With LAK, we obtain for an Al2InP2As(10-10) slab [#186] (thickness t = 10.4 Å) an IP of 5.10 eV. Calculations on a NiMnF6(11-20) slab [#148] (thickness t = 9.9 Å) with DFT (PBEsol) yield an IP of 7.98 eV. With rev-vdW-DF2, we obtain for a freestanding sheet of InSiTe3 [#162] (2L) an IP of 5.31 eV. Calculations on a LaSrAsS(11-20) slab [#160] (thickness t = 4.3 Å) with SCAN+rVV10 yield an IP of 3.96 eV. Calculations on the (010) surface of LaTl5Te4 [C2/m] (4.6 Å film) with HSE06 hybrid DFT yield an IP of 5.04 eV. With r2SCAN+D3(BJ), we obtain for a freestanding sheet of ordered AgBr0.5I0.5 [#186] (3L) (remark: doubtful) an IP of 6.34 eV. With r2SCAN meta-GGA, we obtain for the (110) surface of MnFe2F8 [I-42m] (10.0 Å film) (remark: not the ground state) an IP of 7.16 eV. Calculations on a Zn2MgSe3(100) slab [#119] (thickness t = 6.1 Å) with HSE03 yield an IP of 6.24 eV. With DFT-LDA, we obtain for an Al5NAs4(010) slab [#8] (thickness t = 3.8 Å) an IP of 5.65 eV. With HSE06 hybrid DFT, we obtain for a lutetium oxyselenide(11-20) slab [#164] (thickness t = 3.7 Å) an IP of 5.59 eV. With WC, we obtain for a LuYO3(11-20) slab [#161] (thickness t = 5.7 Å) an IP of 5.40 eV. Calculations on a freestanding sheet of SnMgGe2O6 [#146] (2L) with HISS (remark: doubtful) yield an IP of 6.92 eV. With DFT (PBEsol), we obtain for the (010) surface of BaCu2Te2 [Pnma] (8.8 Å film) an IP of 3.82 eV. With HSE06 hybrid DFT, we obtain for an ordered CdSe0.5Te0.5(010) slab [#8] (thickness t = 6.7 Å) an IP of 6.04 eV. Calculations on the (11-20) surface of LaPtBi [P63mc] (7.1 Å film) with r2SCAN meta-GGA yield an IP of 3.72 eV. Calculations on a chalcopyrite copper gallium selenide(110) slab [#122] (thickness t = 4.0 Å) with LDA+U yield an IP of 6.11 eV. Calculations on a freestanding sheet of antimony(III) sulfide [#14] (1 ML) with HSE06+D3 yield an IP of 6.17 eV. With r2SCAN meta-GGA, we obtain for a Sn2Cd2MgSe5(11-20) slab [#160] (thickness t = 4.1 Å) an IP of 5.76 eV. Calculations on a lithium borocarbide(11-20) slab [#194] (thickness t = 6.9 Å) with vdW-DF-cx yield an IP of 4.58 eV. With DFT-LDA, we obtain for a tetragonal zircon bismuth orthovanadate(100) slab [#141] (thickness t = 7.3 Å) an IP of 7.64 eV. With DFT-LDA, we obtain for a HPN2(100) slab [#19] (thickness t = 9.3 Å) an IP of 6.18 eV. With r2SCAN meta-GGA, we obtain for a film with its surfaces parallel to the (001) planes of ZrLu2O5 (roughly 11 angstroms thick, using the ordered phase's crystallographic axes) an IP of 4.72 eV. With HSE06 hybrid DFT, we obtain for a Cd2SrK2O4(010) slab [#12] (thickness t = 3.7 Å) an IP of 3.95 eV. With HISS, we obtain for the (11-20) surface of Ge5Si4C [R3m] (7.6 Å film) an IP of 5.03 eV. With r2SCAN meta-GGA, we obtain for the (11-20) surface of CsScGeBr6 [P312] (14.0 Å film) an IP of 6.64 eV. Calculations on a SnPb3S4(010) slab [#11] (thickness t = 6.2 Å) with r2SCAN+rVV10 yield an IP of 4.38 eV. Calculations on a freestanding sheet of ordered Zr0.75Ti0.25S2 with DFT (PBEsol) yield an IP of 6.21 eV. Calculations on a film with its surfaces parallel to the (11-20) planes of YbKS2 (~8 Å thick, outermost K replaced by Cs) with r2SCAN meta-GGA (remark: 4f levels left out) yield an IP of 4.35 eV. Calculations on a freestanding sheet of SnTeS4 [#10] (4L) with optPBE-vdW yield an IP of 6.10 eV. With HSE06 hybrid DFT, we obtain for a SnPbSe2(001) slab [#65] (thickness t = 15.1 Å) an IP of 4.26 eV. With HISS, we obtain for the (010) surface of CdHg4SeTe4 [Imm2] (4.6 Å film) an IP of 5.76 eV. With SOGGA, we obtain for a ScCsS2(11-20) slab [#194] (thickness t = 7.7 Å) an IP of 4.06 eV.